| crystal | space group | case | theory | remark | result | lab value |
|---|---|---|---|---|---|---|
| PtRhTe$_{4}$ | C2/m | - | PBE+D3(BJ) | - | formation enthalpy -0.42 eV/atom | - |
| CdPbSe$_{2}$ | P4/mmm | - | optB88-vdW | - | electronic DOS in a window of about ±0.4 eV centered on the Fermi energy 0.164 states/eV per atom; Hill shear modulus 25.10 GPa; isotropic Young's modulus in the Voigt–Reuss–Hill (VRH) scheme 64.47 GPa; mixing energy relative to PbSe and CdSe in the Fm$\bar{3}$m structure 60.20 meV per atom; Poisson's ratio ν$_{H}$ in the Hill approximation 0.284; polycrystalline P-wave velocity 3.407 km/s | - |
| eta-AuSn$_{4}$ | Ccce | - | PBE | - | electronic DOS in a window of about ±0.4 eV centered on the Fermi energy 0.431 states/eV per atom | - |
| rhombohedral LaGaO3 | R-3c | (11-20) surface, 5.5 Å film | MACE-MPA-0 (machine-learned potential) | - | surface formation energy 0.84 J/m^2 | - |
| Zn$_{5}$SeTe$_{4}$ | R3m | - | PET-MAD-S 1.6 (machine-learned potential) | - | formation enthalpy -0.63 eV/atom | - |
| InGaNAs | R3m | - | LDA | - | formation enthalpy 0.09 eV/atom | - |
| MgPd$_{5}$P | P4/mmm | - | LDA | doubtful | electronic DOS in a window of about ±0.4 eV centered on the Fermi energy 0.327 states/eV per atom | - |
| InAlAsSb (11$\bar{2}$0) surface | R3m | d$_{slab}$ = 6.6 Å | HSE06 | - | ionisation energy 5.35 eV | - |
| BiSi2NbO8 | I-4m2 | (100) surface, 6.8 Å film | PBEsol | - | electron affinity χ 4.47 eV | - |
| TiGeO4 | Pmn21 | (100) surface, 4.4 Å film | PBE | - | ionisation energy 6.60 eV | - |
| SnSi$_{2}$CGe$_{2}$ | P3m1 | neutral Si on the Ge site (3-fold site), -2% biaxial strain in the (0001) plane of the ordered structure, 54-atom supercell | PBEsol | - | average outward displacement of the defect's nearest neighbors -0.028 angstrom; largest displacement of a host atom 0.028 angstrom | - |
| RbKS$_{3}$ | Cmc2$_{1}$ | - | WC | doubtful: it includes the strain energy of another functional's geometry | formation enthalpy -0.84 eV/atom | - |
| TaNbC$_{2}$ | P$\bar{3}$m1 | substitutional Sb on the Nb site, doped with 12.5% antimony | SCAN | - | electronic DOS in a window of about ±0.4 eV centered on the Fermi energy 0.323 states/eV per atom | - |
| B2 ScAl | Pm$\bar{3}$m | - | r2SCAN | - | lattice constant a 3.372 angstrom | a = 3.45 Å (CsCl type, 298 K) |
| Hf$_{3}$Zr$_{4}$N$_{7}$ | P$\bar{1}$ | - | r2SCAN | - | lattice constant a 6.431 angstrom; b 7.213 angstrom; c lattice constant 8.550 angstrom | - |
| L21 MnCo$_{2}$Ge | - | substitutional Ni on the Co site, doped with 25% nickel | PW91 | - | electronic DOS in a window of about ±0.4 eV centered on the Fermi energy 0.549 states/eV per atom; total spin magnetic moment of the cell 10.05 Bohr magnetons; highest spin moment of any atom 3.117 Bohr magnetons | - |
| lautite (CuAsS) | - | (001) surface plane, d$_{slab}$ = 10.7 Å | PBE+D4 | - | WF 4.79 eV | - |
| FeNiB$_{2}$ (010) surface | Pmn2$_{1}$ | d$_{slab}$ = 15.6 Å | LDA | doubtful | WF 4.67 eV | - |
| InGa$_{6}$Sb$_{7}$ | Imm2 | substitutional Se on the Sb site (site 2 of 4), doped with 7.14% selenium | PBEsol | - | lattice constant a 4.374 angstrom; b 30.50 angstrom; c lattice constant 6.158 angstrom; doped-site bond distance d$_{avg}$, averaged over the 4 nearest neighbours 2.610 angstrom; relative change in volume per atom -0.110 % | - |
| GeSiC$_{2}$ | P3m1 | neutral H in an interstitial position, 36 atoms per supercell | r2SCAN | - | total spin magnetic moment of the cell 1 Bohr magnetons; highest spin moment of any atom 0.068 Bohr magnetons | - |
| PtPdSi2 | P21/m | (001) surface, 12.1 Å film | MACE-MPA-0 (machine-learned potential) | - | surface formation energy 1.35 J/m^2 | - |
| epsilon-TaN | P$\bar{6}$2m | neutral Ta vacancy defect (6-fold site), in the tantalum-rich limit, using a cell of 36 atoms | PET-OMAD-S (machine-learned potential) | - | E$_{form}$ 3.72 eV | - |
| RuFeBr$_{6}$ | R3 | - | rev-vdW-DF2 | doubtful | electronic DOS in a window of about ±0.2 eV centered on the Fermi energy 1.170 states/eV per atom; spin polarisation of the electronic states near the Fermi level 6.27 %; highest spin moment of any atom 3.521 Bohr magnetons | - |
| Pt$_{2}$STe$_{2}$Se | P3m1 | - | LDA | - | mean atomic volume 20.9 Å³ per atom | - |
| Cu2Al3 | P-3m1 | (10-10) surface, 7.2 Å film | LDA | doubtful: it includes the strain energy of another functional's geometry | surface formation energy 1.73 J/m^2 | - |
| WGeSi | Cmcm | - | PET-OMat-S (machine-learned potential) | - | bulk modulus K 188 GPa | - |
| SnGe (10$\bar{1}$0) surface | P$\bar{3}$m1 | hydrogen-terminated film, 7.4 Å thick | PBE | doubtful | WF 4.40 eV | - |
| WMoTe$_{4}$ | Pmma | isolated sheet, N = 2 layers | rSCAN | - | electron affinity χ 3.85 eV | - |
| LiLaTi2O6 | P4/mmm | - | r2SCAN | - | mean atomic volume 11.6 Å³ per atom | - |
| WSiC2 | P3m1 | - | PET-MAD-S 1.6 (machine-learned potential) | - | bulk modulus K 235 GPa | - |
| rutile VO$_{2}$ | - | substitutional F on the O site, doped with 25% fluorine | r2SCAN | - | electronic DOS in a window of about ±0.4 eV centered on the Fermi energy 0.403 states/eV per atom; spin polarisation of the electronic states near the Fermi level 100 %; total spin magnetic moment of the cell 3 Bohr magnetons; highest spin moment of any atom 1.258 Bohr magnetons | - |
| AlGaAs$_{2}$ | Cm | - | r2SCAN | - | computed minimum direct energy gap 1.662 eV | - |